DFT results

compound & space group & case & theory & remark & result \\
\hline
alpha-Al$_2$O$_3$ & R-3c, #167 & N$_\text{O}$, q = 0, S = 1/2, approximately C2 symmetry & DFT-HSE06 & - & summed spin population Σρ(Al) 0.04 electrons; summed spin population Σρ(N) 0.82 electrons; summed spin population Σρ(O) 0.15 electrons \\
wurtzite AlN & - & Ge$_\text{Al}$, net charge 0, electron spin 1/2, roughly Cs local symmetry & PBEsol on HSE06 geometries & this charge is never the stable one & summed spin population Σρ(Al) 0.21 electrons; summed spin population Σρ(Ge) 0.23 electrons; summed spin population Σρ(N) 0.56 electrons \\